Relaxed structures from a DFT study of these cases, among others:
- the reaction 1/2 F2(g) → F(surface) on initially bare InP(110), after adsorbing 1.4 F per nm²
- the reaction F(g) → F(surface) on initially bare InP(110), after adsorbing 1.4 F per nm²
- the reaction HF(g) → F(surface) + 1/2 H2(g) on initially bare InP(110), after adsorbing 1.4 F per nm²
- the removal of one surface atom as InF(g) on initially bare InP(110), after adsorbing 1.4 F per nm²
- the removal of one surface atom as In(g) on bare InP(110)
- the reaction 1/2 F2(g) → F(surface) on initially bare InP(110), after adsorbing 2.7 F per nm²
- the reaction F(g) → F(surface) on initially bare InP(110), after adsorbing 2.7 F per nm²
- the reaction HF(g) → F(surface) + 1/2 H2(g) on initially bare InP(110), after adsorbing 2.7 F per nm²

They can include metastable forms and reference structures, such as a clean host or a free molecule. Learned potentials proposed many of the starting structures, and made any amorphous part.

The surface at one coverage (F2In30P30), relaxed in r2SCAN+rVV10 with the first 24 atoms held:
62
Lattice="12.4857 0 0 0 11.7716 0 0 0 28" pbc="T T F"
P 2.082 1.655 2
P 6.243 1.657 2.001
P 10.404 1.655 2
P 2.081 7.543 2.002
P 6.243 7.545 2.001
P 10.405 7.543 2.002
In 0 0.414 2.65
In 4.163 0.413 2.651
In 8.323 0.413 2.651
In 0 6.3 2.651
In 4.162 6.301 2.651
In 8.323 6.301 2.651
In 2.083 2.927 4.23
In 6.243 2.928 4.231
In 10.403 2.927 4.23
In 2.08 8.813 4.234
In 6.243 8.815 4.232
In 10.406 8.813 4.234
P 0 4.403 4.308
P 4.162 4.407 4.311
P 8.323 4.407 4.311
P 0 10.293 4.313
P 4.161 10.292 4.313
P 8.325 10.292 4.313
P 6.238 1.47 6.347
In 0.007 0.004 6.403
In 8.341 0.008 6.382
P 2.078 1.512 6.389
P 10.411 1.507 6.394
In 0.005 5.88 6.394
In 4.155 5.905 6.394
In 8.325 5.905 6.392
P 2.072 7.397 6.391
P 6.242 7.402 6.4
P 10.416 7.388 6.384
In 4.135 11.77 6.402
In 6.226 2.982 8.39
P 8.328 10.26 8.438
In 10.415 2.934 8.543
P 0.022 4.387 8.468
P 4.145 4.426 8.489
P 8.329 4.406 8.472
In 10.431 8.797 8.541
P 0.01 10.307 8.496
P 4.159 10.328 8.472
In 2.103 2.881 8.574
In 2.102 8.816 8.551
In 6.202 8.814 8.575
In 8.513 0.321 10.119
In 0.015 6.293 10.119
In 8.314 6.314 10.127
In 0.022 0.425 10.177
In 4.164 6.332 10.163
P 6.207 1.381 10.423
In 3.915 0.054 10.527
P 2.052 1.711 10.836
P 10.434 1.699 10.82
P 10.413 7.531 10.767
P 2.07 7.559 10.789
P 6.253 7.56 10.807
F 6.325 2.413 11.666
F 4.168 10.569 12.031

The surface at one coverage (F4In30P30), relaxed in r2SCAN+rVV10 with the first 24 atoms held:
64
Lattice="12.4857 0 0 0 11.7716 0 0 0 28" pbc="T T F"
P 2.082 1.655 2
P 6.243 1.657 2.001
P 10.404 1.655 2
P 2.081 7.543 2.002
P 6.243 7.545 2.001
P 10.405 7.543 2.002
In 0 0.414 2.65
In 4.163 0.413 2.651
In 8.323 0.413 2.651
In 0 6.3 2.651
In 4.162 6.301 2.651
In 8.323 6.301 2.651
In 2.083 2.927 4.23
In 6.243 2.928 4.231
In 10.403 2.927 4.23
In 2.08 8.813 4.234
In 6.243 8.815 4.232
In 10.406 8.813 4.234
P 0 4.403 4.308
P 4.162 4.407 4.311
P 8.323 4.407 4.311
P 0 10.293 4.313
P 4.161 10.292 4.313
P 8.325 10.292 4.313
P 6.247 1.419 6.314
In 12.482 5.955 6.346
P 10.38 1.438 6.355
P 2.08 1.498 6.388
In 4.142 5.937 6.372
In 8.361 5.899 6.402
P 2.072 7.435 6.403
P 6.261 7.371 6.367
P 10.405 7.45 6.436
In 4.124 11.748 6.396
In 0.006 11.756 6.418
In 8.326 11.661 6.511
In 6.218 3.036 8.229
P 0.036 4.395 8.322
In 10.456 2.91 8.412
P 4.161 10.22 8.425
In 2.13 2.946 8.512
P 8.346 4.369 8.504
P 4.167 4.478 8.475
In 6.35 8.858 8.453
In 2.019 8.781 8.616
In 10.291 8.888 8.631
P 12.46 10.341 8.562
P 8.291 10.464 8.743
F 5.758 1.613 9.747
In 4.171 0.238 10.177
In 0.258 0.508 10.155
In 8.345 6.29 10.156
In 4.127 6.367 10.168
In 12.414 6.003 10.259
P 10.591 1.728 10.715
P 6.264 7.567 10.719
P 2.299 1.762 10.814
P 1.977 7.439 10.818
P 10.427 7.484 10.785
P 11.379 3.546 11.644
F 5.446 11.179 11.567
In 7.524 10.247 11.679
F 9.997 4.163 12.162
F 11.939 3.059 13.04

The surface at one coverage (F4In30P30), relaxed in r2SCAN+rVV10 with the first 24 atoms held:
64
Lattice="12.4857 0 0 0 11.7716 0 0 0 28" pbc="T T F"
P 2.082 1.655 2
P 6.243 1.657 2.001
P 10.404 1.655 2
P 2.081 7.543 2.002
P 6.243 7.545 2.001
P 10.405 7.543 2.002
In 0 0.414 2.65
In 4.163 0.413 2.651
In 8.323 0.413 2.651
In 0 6.3 2.651
In 4.162 6.301 2.651
In 8.323 6.301 2.651
In 2.083 2.927 4.23
In 6.243 2.928 4.231
In 10.403 2.927 4.23
In 2.08 8.813 4.234
In 6.243 8.815 4.232
In 10.406 8.813 4.234
P 0 4.403 4.308
P 4.162 4.407 4.311
P 8.323 4.407 4.311
P 0 10.293 4.313
P 4.161 10.292 4.313
P 8.325 10.292 4.313
P 10.397 1.464 6.342
P 2.078 7.286 6.308
In 0.035 0.03 6.416
In 4.195 0.015 6.394
In 8.289 0.003 6.403
P 2.107 1.51 6.357
P 6.246 1.543 6.407
In 4.176 5.819 6.43
In 8.319 5.928 6.391
In 12.434 5.861 6.406
P 6.222 7.377 6.383
P 10.415 7.44 6.446
In 10.253 3.036 8.31
In 2.158 8.811 8.309
P 4.219 10.293 8.426
P 12.425 4.341 8.511
P 4.066 4.354 8.549
P 8.196 4.467 8.502
In 6.295 8.839 8.503
P 8.359 10.338 8.47
P 0.152 10.363 8.519
In 1.992 2.785 8.575
In 6.172 2.853 8.644
In 10.473 8.928 8.612
F 9.709 1.641 9.794
In 4.282 6.307 10.13
In 12.332 6.279 10.101
In 8.327 6.379 10.153
In 4.179 0.198 10.366
In 8.178 0.217 10.409
P 2.041 7.468 10.53
P 0.307 11.52 10.451
P 1.9 1.282 10.6
P 6.258 7.643 10.8
P 10.397 7.625 10.843
P 6.189 1.65 10.874
In 1.623 9.736 11.765
F 3.631 10.432 11.765
F 9.255 11.099 11.785
F 1.363 9.381 13.66

The surface at one coverage (F6In30P30), relaxed in r2SCAN+rVV10 with the first 24 atoms held:
66
Lattice="12.4857 0 0 0 11.7716 0 0 0 28" pbc="T T F"
P 2.082 1.655 2
P 6.243 1.657 2.001
P 10.404 1.655 2
P 2.081 7.543 2.002
P 6.243 7.545 2.001
P 10.405 7.543 2.002
In 0 0.414 2.65
In 4.163 0.413 2.651
In 8.323 0.413 2.651
In 0 6.3 2.651
In 4.162 6.301 2.651
In 8.323 6.301 2.651
In 2.083 2.927 4.23
In 6.243 2.928 4.231
In 10.403 2.927 4.23
In 2.08 8.813 4.234
In 6.243 8.815 4.232
In 10.406 8.813 4.234
P 0 4.403 4.308
P 4.162 4.407 4.311
P 8.323 4.407 4.311
P 0 10.293 4.313
P 4.161 10.292 4.313
P 8.325 10.292 4.313
P 6.272 1.455 6.303
In 0.016 0.018 6.398
In 4.154 0.018 6.412
In 8.369 0.013 6.383
P 2.089 1.526 6.424
P 10.424 1.522 6.407
In 12.459 5.841 6.412
In 4.142 5.908 6.396
In 8.325 5.901 6.392
P 2.031 7.353 6.356
P 6.239 7.392 6.392
P 10.406 7.391 6.393
In 6.205 2.963 8.334
P 4.088 10.161 8.375
P 0.029 4.367 8.506
P 8.319 4.413 8.47
P 4.153 4.478 8.516
In 1.995 8.739 8.502
In 10.374 8.811 8.544
P 8.276 10.294 8.456
P 12.45 10.306 8.487
In 2.155 2.873 8.642
In 10.399 2.928 8.577
In 6.214 8.782 8.571
F 4.656 1.545 8.995
F 7.125 1.768 9.875
In 8.303 6.304 10.126
In 12.457 6.286 10.133
In 3.771 0.059 10.19
In 12.439 0.397 10.192
In 4.142 6.374 10.164
In 8.515 0.227 10.263
P 10.419 1.704 10.842
P 10.382 7.549 10.779
P 2.028 7.572 10.79
P 6.249 7.564 10.822
P 2 1.621 10.925
F 5.53 11.496 11.283
P 7.165 11.58 12.544
F 6.406 1.015 13.153
F 6.479 10.348 13.178
F 8.368 11.618 13.575

The surface at one coverage (F8In30P30), relaxed in r2SCAN+rVV10 with the first 24 atoms held:
68
Lattice="12.4857 0 0 0 11.7716 0 0 0 28" pbc="T T F"
P 2.082 1.655 2
P 6.243 1.657 2.001
P 10.404 1.655 2
P 2.081 7.543 2.002
P 6.243 7.545 2.001
P 10.405 7.543 2.002
In 0 0.414 2.65
In 4.163 0.413 2.651
In 8.323 0.413 2.651
In 0 6.3 2.651
In 4.162 6.301 2.651
In 8.323 6.301 2.651
In 2.083 2.927 4.23
In 6.243 2.928 4.231
In 10.403 2.927 4.23
In 2.08 8.813 4.234
In 6.243 8.815 4.232
In 10.406 8.813 4.234
P 0 4.403 4.308
P 4.162 4.407 4.311
P 8.323 4.407 4.311
P 0 10.293 4.313
P 4.161 10.292 4.313
P 8.325 10.292 4.313
P 6.265 1.448 6.29
In 0.015 0.015 6.4
In 4.154 0.007 6.427
In 8.368 0.017 6.366
P 2.09 1.52 6.421
P 10.424 1.525 6.418
In 12.471 5.844 6.411
In 4.14 5.914 6.395
In 8.319 5.899 6.396
P 2.038 7.374 6.373
P 6.235 7.4 6.4
P 10.414 7.371 6.374
In 6.177 2.963 8.309
P 4.131 10.202 8.446
P 8.317 10.236 8.387
P 0.011 4.372 8.505
P 8.297 4.413 8.476
P 4.135 4.481 8.51
In 2.033 8.755 8.534
In 10.413 8.771 8.525
P 12.466 10.304 8.492
In 2.131 2.883 8.626
In 10.379 2.941 8.589
In 6.233 8.765 8.604
F 4.629 1.553 9.002
F 7.173 1.665 9.701
In 8.604 0.206 10.121
In 8.309 6.297 10.142
In 12.471 6.286 10.141
In 3.694 0.111 10.23
In 12.407 0.398 10.191
In 4.154 6.361 10.181
P 6.256 7.549 10.848
P 10.393 7.545 10.776
P 2.041 7.564 10.805
P 1.926 1.675 10.921
P 10.389 1.7 10.881
F 6.9 11.074 11.354
F 5.355 0.982 11.642
F 4.749 10.623 12.017
P 5.941 11.58 12.67
F 7.116 0.78 13.087
F 6.489 10.368 13.496
F 4.975 0.3 13.802

The surface at one coverage (F12In30P30), relaxed in r2SCAN+rVV10 with the first 24 atoms held:
72
Lattice="12.4857 0 0 0 11.7716 0 0 0 28" pbc="T T F"
P 2.082 1.655 2
P 6.243 1.657 2.001
P 10.404 1.655 2
P 2.081 7.543 2.002
P 6.243 7.545 2.001
P 10.405 7.543 2.002
In 0 0.414 2.65
In 4.163 0.413 2.651
In 8.323 0.413 2.651
In 0 6.3 2.651
In 4.162 6.301 2.651
In 8.323 6.301 2.651
In 2.083 2.927 4.23
In 6.243 2.928 4.231
In 10.403 2.927 4.23
In 2.08 8.813 4.234
In 6.243 8.815 4.232
In 10.406 8.813 4.234
P 0 4.403 4.308
P 4.162 4.407 4.311
P 8.323 4.407 4.311
P 0 10.293 4.313
P 4.161 10.292 4.313
P 8.325 10.292 4.313
P 10.407 1.407 6.308
In 4.162 0.002 6.413
P 2.082 1.488 6.357
P 6.227 1.495 6.385
In 4.183 5.863 6.405
In 8.306 5.915 6.391
In 12.461 5.936 6.366
P 2.104 7.375 6.395
P 6.224 7.385 6.356
P 10.396 7.427 6.415
In 8.282 11.739 6.426
In 0.026 11.718 6.47
In 10.361 2.964 8.29
In 2.088 2.994 8.407
P 8.275 4.373 8.393
P 12.457 4.424 8.399
In 2.052 8.765 8.535
P 4.252 10.224 8.478
P 8.301 10.222 8.468
In 6.245 2.817 8.583
P 4.236 4.454 8.556
In 6.3 8.644 8.587
In 10.451 8.856 8.588
P 0.062 10.366 8.641
F 3.771 1.123 9.125
F 1.237 1.655 9.786
P 4.188 6.304 9.848
F 1.246 7.349 9.953
P 4.526 11.678 10.131
In 12.044 6.039 10.265
P 10.124 1.566 10.363
In 8.376 5.912 10.407
In 8.145 11.764 10.461
In 12.274 0.296 10.616
P 6.073 7.075 10.586
P 6.045 1.35 10.681
P 10.232 7.608 10.792
F 3.239 11.725 11.027
F 5.174 10.514 11.083
F 3.528 5.666 11.163
F 9.219 4.484 11.728
F 12.155 4.581 11.789
F 12.011 10.51 11.947
F 8.802 10.578 12.009
F 0.015 1.622 12.261
In 10.808 3.022 12.274
In 10.429 9.493 13.238
F 10.524 3.191 14.176

The surface at one coverage (F16In30P30), relaxed in r2SCAN+rVV10 with the first 24 atoms held:
76
Lattice="12.4857 0 0 0 11.7716 0 0 0 28" pbc="T T F"
P 2.082 1.655 2
P 6.243 1.657 2.001
P 10.404 1.655 2
P 2.081 7.543 2.002
P 6.243 7.545 2.001
P 10.405 7.543 2.002
In 0 0.414 2.65
In 4.163 0.413 2.651
In 8.323 0.413 2.651
In 0 6.3 2.651
In 4.162 6.301 2.651
In 8.323 6.301 2.651
In 2.083 2.927 4.23
In 6.243 2.928 4.231
In 10.403 2.927 4.23
In 2.08 8.813 4.234
In 6.243 8.815 4.232
In 10.406 8.813 4.234
P 0 4.403 4.308
P 4.162 4.407 4.311
P 8.323 4.407 4.311
P 0 10.293 4.313
P 4.161 10.292 4.313
P 8.325 10.292 4.313
P 10.373 1.473 6.323
P 10.437 7.356 6.324
In -0.001 0.024 6.414
In 8.264 0.04 6.37
P 2.079 1.509 6.418
P 6.174 1.493 6.378
In 4.196 5.849 6.42
In 0.06 5.921 6.367
In 8.326 5.905 6.414
P 2.148 7.378 6.38
P 6.246 7.39 6.416
In 4.126 11.735 6.421
In 10.425 2.925 8.424
P 8.264 4.289 8.398
P 0.003 4.448 8.436
In 10.384 8.814 8.42
P 0.059 10.182 8.399
P 8.315 10.327 8.43
In 6.169 2.858 8.545
P 4.111 4.389 8.531
In 2.15 8.746 8.547
P 4.212 10.274 8.532
In 2.007 2.859 8.62
In 6.312 8.739 8.617
F 11.971 1.55 9.074
F 8.852 7.429 9.08
F 9.462 1.617 9.809
F 11.37 7.541 9.822
In 0.464 0.063 10.189
In 7.965 0.236 10.209
In 4.178 0.386 10.211
In 7.863 5.943 10.186
In 0.356 6.13 10.214
In 4.149 6.271 10.214
P 2.166 1.664 10.941
P 6.158 1.744 10.882
P 6.165 7.546 10.941
P 2.17 7.632 10.884
F 10.599 3.822 11.026
F 10.228 9.793 10.987
F 9.798 5.943 11.316
F 11.08 0.099 11.414
F 11.864 5.356 12.128
F 8.969 11.299 12.128
F 8.808 4.181 12.395
P 10.319 4.699 12.359
F 11.978 10.022 12.434
P 10.489 10.59 12.375
F 9.853 9.424 13.199
F 10.889 3.563 13.265
F 10.104 5.686 13.558
F 10.685 11.507 13.629

The surface at one coverage (F18In30P30), relaxed in r2SCAN+rVV10 with the first 24 atoms held:
78
Lattice="12.4857 0 0 0 11.7716 0 0 0 28" pbc="T T F"
P 2.082 1.655 2
P 6.243 1.657 2.001
P 10.404 1.655 2
P 2.081 7.543 2.002
P 6.243 7.545 2.001
P 10.405 7.543 2.002
In 0 0.414 2.65
In 4.163 0.413 2.651
In 8.323 0.413 2.651
In 0 6.3 2.651
In 4.162 6.301 2.651
In 8.323 6.301 2.651
In 2.083 2.927 4.23
In 6.243 2.928 4.231
In 10.403 2.927 4.23
In 2.08 8.813 4.234
In 6.243 8.815 4.232
In 10.406 8.813 4.234
P 0 4.403 4.308
P 4.162 4.407 4.311
P 8.323 4.407 4.311
P 0 10.293 4.313
P 4.161 10.292 4.313
P 8.325 10.292 4.313
In 0.04 0.059 6.349
In 8.269 0.116 6.324
P 10.422 7.243 6.285
P 6.231 7.314 6.322
In 4.138 0.049 6.403
P 10.407 1.519 6.379
P 2.067 1.558 6.399
In 0.065 5.825 6.427
In 8.294 5.837 6.446
P 2.123 7.323 6.397
P 6.213 1.586 6.458
In 4.173 5.783 6.497
In 10.408 8.916 8.132
P 8.273 10.254 8.196
P 0.078 10.227 8.257
In 10.396 3.042 8.418
In 6.178 8.779 8.411
P 4.114 10.306 8.439
P 4.117 4.167 8.543
P 12.468 4.504 8.623
In 2.123 8.678 8.574
In 1.931 2.791 8.662
P 8.348 4.52 8.677
In 6.368 2.821 8.764
F 4.633 7.354 9.025
F 10.649 1.284 9.76
F 7.922 1.546 9.799
F 7.259 7.56 9.763
F 5.214 1.523 10.016
In 3.643 5.931 10.219
In 3.65 0.149 10.271
In 8.848 11.491 10.278
In 12.326 6.379 10.449
In 12.306 11.558 10.381
In 8.809 6.302 10.492
P 10.485 8.237 10.585
P 1.658 1.49 10.894
P 1.977 7.585 10.969
F 5.395 9.186 11.117
F 6.725 11.031 11.136
F 10.64 5.263 11.225
F 6.467 3.926 11.281
F 5.648 6.049 11.277
P 10.522 10.169 11.751
F 4.632 11.107 12.101
F 7.681 5.603 12.263
P 5.988 10.076 12.33
F 7.285 9.172 12.404
F 4.597 4.428 12.502
P 6.106 4.958 12.478
F 5.174 9.251 13.38
F 6.522 11.097 13.4
F 6.64 3.949 13.54
F 5.831 6.077 13.539

The surface at one coverage (F24In30P30), relaxed in r2SCAN+rVV10 with the first 24 atoms held:
84
Lattice="12.4857 0 0 0 11.7716 0 0 0 28" pbc="T T F"
P 2.082 1.655 2
P 6.243 1.657 2.001
P 10.404 1.655 2
P 2.081 7.543 2.002
P 6.243 7.545 2.001
P 10.405 7.543 2.002
In 0 0.414 2.65
In 4.163 0.413 2.651
In 8.323 0.413 2.651
In 0 6.3 2.651
In 4.162 6.301 2.651
In 8.323 6.301 2.651
In 2.083 2.927 4.23
In 6.243 2.928 4.231
In 10.403 2.927 4.23
In 2.08 8.813 4.234
In 6.243 8.815 4.232
In 10.406 8.813 4.234
P 0 4.403 4.308
P 4.162 4.407 4.311
P 8.323 4.407 4.311
P 0 10.293 4.313
P 4.161 10.292 4.313
P 8.325 10.292 4.313
P 6.259 1.436 6.296
P 6.226 7.301 6.29
In 4.116 0.043 6.355
In 8.375 0.007 6.444
P 2.063 1.537 6.434
P 10.435 1.514 6.379
In 4.11 5.859 6.409
In 8.352 5.905 6.401
P 2.047 7.351 6.374
P 10.42 7.38 6.401
In 0.018 11.765 6.426
In 12.475 5.826 6.458
In 6.325 3.004 8.247
In 6.274 8.869 8.234
P 4.147 10.222 8.319
In 10.338 2.913 8.526
P 4.189 4.358 8.453
P 8.295 4.508 8.522
In 2.047 8.777 8.495
P 12.428 10.249 8.476
P 8.28 10.323 8.543
P 0.011 4.383 8.578
In 10.317 8.706 8.599
In 2.102 2.872 8.683
F 8.683 1.608 9.184
F 5.874 1.38 9.625
F 6.028 7.344 9.727
F 8.737 7.603 9.654
F 11.367 1.65 9.928
F 11.44 7.455 9.898
In 4.159 0.09 10.194
In 0.314 0.121 10.345
In 3.962 5.952 10.397
In 0.579 6.065 10.381
In 7.839 0.118 10.468
In 7.714 5.941 10.507
P 2.331 7.813 10.82
P 2.292 1.566 10.912
F 2.281 4.719 11.111
F 5.841 11.069 11.164
F 9.904 11.287 11.241
F 7.5 3.021 11.348
F 5.791 5.428 11.383
F 9.242 5.63 11.78
F 7.919 9.335 12.15
F 10.845 9.407 12.235
P 11.377 10.873 12.297
P 7.542 1.714 12.408
P 7.309 7.932 12.465
P 11.759 5.474 12.755
F 5.851 8.352 12.8
F 6.122 2.122 12.909
F 11.04 4.147 13.064
F 8.623 2.47 13.232
F 0.122 10.468 13.244
F 10.603 11.569 13.447
F 7.582 0.474 13.463
F 10.962 6.514 13.566
F 0.491 5.315 13.712
F 7.865 7.732 13.896

The surface at one coverage (F24In30P30), relaxed in r2SCAN+rVV10 with the first 24 atoms held:
84
Lattice="12.4857 0 0 0 11.7716 0 0 0 28" pbc="T T F"
P 2.082 1.655 2
P 6.243 1.657 2.001
P 10.404 1.655 2
P 2.081 7.543 2.002
P 6.243 7.545 2.001
P 10.405 7.543 2.002
In 0 0.414 2.65
In 4.163 0.413 2.651
In 8.323 0.413 2.651
In 0 6.3 2.651
In 4.162 6.301 2.651
In 8.323 6.301 2.651
In 2.083 2.927 4.23
In 6.243 2.928 4.231
In 10.403 2.927 4.23
In 2.08 8.813 4.234
In 6.243 8.815 4.232
In 10.406 8.813 4.234
P 0 4.403 4.308
P 4.162 4.407 4.311
P 8.323 4.407 4.311
P 0 10.293 4.313
P 4.161 10.292 4.313
P 8.325 10.292 4.313
P 2.107 1.444 6.346
P 10.416 1.416 6.287
P 10.393 7.308 6.286
In 8.28 0.038 6.387
P 6.234 1.534 6.43
In 0.052 5.911 6.35
In 4.163 5.895 6.415
In 8.257 5.892 6.44
P 2.09 7.414 6.434
P 6.223 7.421 6.401
In 0.04 11.734 6.429
In 4.19 11.727 6.457
In 10.37 3.001 8.221
In 10.354 8.906 8.2
P 0.031 4.309 8.306
P 4.217 4.327 8.428
In 2.131 2.845 8.461
P 4.099 10.235 8.523
P 12.444 10.299 8.537
P 8.328 10.356 8.494
P 8.372 4.462 8.558
In 6.248 8.779 8.608
In 6.352 2.836 8.694
In 2.013 8.755 8.675
F 7.862 7.538 9.37
F 10.655 1.412 9.649
F 10.686 7.209 9.569
F 5.279 1.314 9.672
F 7.995 1.758 9.766
F 5.039 7.473 9.79
In 3.659 5.951 10.22
In 12.43 5.95 10.171
In 3.596 0.11 10.361
In 8.977 0.058 10.399
In 0.265 0.134 10.519
In 8.858 5.999 10.49
P 1.963 1.95 10.807
P 1.786 7.435 10.925
F 6.512 5.686 11.017
F 6.175 9.844 10.997
F 6.047 3.465 11.12
F 10.777 5.116 11.133
F 1.891 10.592 11.155
F 11.074 8.858 11.632
F 7.067 0.067 11.652
F 8.971 7.16 12.038
F 4.608 4.984 12.067
F 4.863 11.336 12.13
P 10.737 0.111 12.277
F 7.842 4.322 12.264
P 6.253 4.618 12.264
P 6.327 10.547 12.461
F 7.763 9.89 12.632
P 11.013 9.909 12.748
F 5.555 9.365 13.134
F 6.383 5.793 13.288
F 5.926 3.566 13.371
F 12.374 9.703 13.422
F 10.076 9.263 13.755
F 6.435 11.373 13.789

The surface at one coverage (F30In30P30), relaxed in r2SCAN+rVV10 with the first 24 atoms held:
90
Lattice="12.4857 0 0 0 11.7716 0 0 0 28" pbc="T T F"
P 2.082 1.655 2
P 6.243 1.657 2.001
P 10.404 1.655 2
P 2.081 7.543 2.002
P 6.243 7.545 2.001
P 10.405 7.543 2.002
In 0 0.414 2.65
In 4.163 0.413 2.651
In 8.323 0.413 2.651
In 0 6.3 2.651
In 4.162 6.301 2.651
In 8.323 6.301 2.651
In 2.083 2.927 4.23
In 6.243 2.928 4.231
In 10.403 2.927 4.23
In 2.08 8.813 4.234
In 6.243 8.815 4.232
In 10.406 8.813 4.234
P 0 4.403 4.308
P 4.162 4.407 4.311
P 8.323 4.407 4.311
P 0 10.293 4.313
P 4.161 10.292 4.313
P 8.325 10.292 4.313
P 6.264 7.278 6.289
In 4.162 0.027 6.399
In 8.309 0.02 6.414
In 12.447 0.023 6.381
P 2.076 1.491 6.417
P 6.238 1.538 6.394
P 10.384 1.506 6.373
In 0.029 5.857 6.436
In 4.106 5.898 6.395
In 8.412 5.873 6.379
P 2.055 7.399 6.378
P 10.446 7.397 6.404
In 6.249 8.777 8.302
P 4.153 10.158 8.34
In 6.377 3.166 8.38
P 12.254 10.297 8.395
In 10.426 2.87 8.533
P 0.118 4.29 8.488
P 4.153 4.409 8.497
P 8.474 4.519 8.511
In 1.898 8.951 8.467
P 8.254 10.307 8.501
In 2.167 2.716 8.687
In 10.293 8.628 8.702
F 2.018 7.045 9.521
F 8.865 1.804 9.704
F 6.673 7.233 9.67
F 6.184 1.569 9.772
F 11.516 1.605 9.854
F 12.042 7.77 9.98
In 8.867 6.543 10.051
In 7.734 0.177 10.296
In 3.874 6.062 10.333
In 0.234 5.871 10.397
In 0.353 11.735 10.381
In 3.788 11.299 10.523
F 4.222 8.006 10.645
F 1.949 9.904 10.593
P 2.279 1.491 10.944
F 6.34 4.26 10.943
F 10.644 5.553 11.071
F 5.918 11.18 11.226
F 2.185 5.402 11.418
F 9.8 11.491 11.461
F 7.612 5.899 11.901
F 10.413 9.31 11.866
F 5.281 5.922 12.079
P 11.253 10.599 12.171
P 6.486 4.787 12.468
P 4.135 9.567 12.642
F 7.656 3.749 12.738
P 7.669 0.707 12.929
F 5.357 3.787 12.939
F 5.479 8.831 12.854
F 12.427 9.72 12.855
P 12.376 6.315 13.043
F 3.123 8.463 13.045
F 11.118 7.071 13.517
F 6.387 1.249 13.591
F 7.74 11.08 13.594
F 10.743 11.109 13.552
F 8.76 1.445 13.727
F 12.151 4.938 13.714
F 6.608 5.455 13.883
F 0.949 6.914 13.997
F 4.12 10.39 13.975

The surface at one coverage (F30In30P30), relaxed in r2SCAN+rVV10 with the first 24 atoms held:
90
Lattice="12.4857 0 0 0 11.7716 0 0 0 28" pbc="T T F"
P 2.082 1.655 2
P 6.243 1.657 2.001
P 10.404 1.655 2
P 2.081 7.543 2.002
P 6.243 7.545 2.001
P 10.405 7.543 2.002
In 0 0.414 2.65
In 4.163 0.413 2.651
In 8.323 0.413 2.651
In 0 6.3 2.651
In 4.162 6.301 2.651
In 8.323 6.301 2.651
In 2.083 2.927 4.23
In 6.243 2.928 4.231
In 10.403 2.927 4.23
In 2.08 8.813 4.234
In 6.243 8.815 4.232
In 10.406 8.813 4.234
P 0 4.403 4.308
P 4.162 4.407 4.311
P 8.323 4.407 4.311
P 0 10.293 4.313
P 4.161 10.292 4.313
P 8.325 10.292 4.313
P 2.101 1.412 6.335
P 10.431 1.425 6.28
P 10.357 7.319 6.306
In 8.275 0.06 6.377
P 6.236 1.563 6.441
In 0.027 5.933 6.351
In 4.184 5.879 6.417
In 8.257 5.871 6.444
P 2.102 7.386 6.404
P 6.227 7.417 6.407
In 0.018 11.71 6.448
In 4.214 11.744 6.439
In 10.467 2.997 8.228
In 10.157 8.857 8.283
In 2.09 2.889 8.377
P 4.232 4.313 8.438
P 0.057 4.414 8.378
P 8.413 4.411 8.543
P 12.359 10.143 8.456
P 4.068 10.217 8.48
P 8.244 10.466 8.519
In 1.998 8.714 8.616
In 6.301 8.802 8.598
In 6.369 2.83 8.747
F 8.048 7.537 9.261
F 0.537 1.603 9.366
F 5.419 1.151 9.641
F 10.441 1.334 9.553
F 10.695 7.223 9.647
F 5.16 7.472 9.784
F 7.853 1.845 10.043
F 2.947 1.978 10.129
In 3.739 5.986 10.2
In 12.464 6.069 10.256
In 3.774 0.06 10.358
In 12.233 11.756 10.377
In 8.886 5.938 10.471
In 8.768 0.069 10.57
P 1.904 7.498 10.918
F 6.468 5.562 10.973
F 1.754 11.353 11.047
F 5.843 3.386 11.156
F 10.844 5.125 11.152
F 6.813 9.201 11.234
F 9.673 9.369 11.445
F 4.776 10.151 11.631
F 6.698 11.442 11.623
F 11.774 8.759 11.806
F 4.541 5.024 12.084
F 8.834 6.873 12.15
F 7.72 4.138 12.248
P 10.598 0.1 12.322
P 6.178 4.556 12.264
P 6.23 10.042 12.486
P 10.808 9.721 12.595
P 3.279 0.782 12.941
F 2.034 1.708 12.925
F 6.388 5.747 13.248
F 5.711 8.751 13.193
F 7.625 10.054 13.208
F 5.782 3.56 13.406
F 12.014 10.013 13.626
F 5.583 11.017 13.569
F 10.022 8.943 13.655
F 2.744 11.373 13.77
F 4.133 1.52 13.984
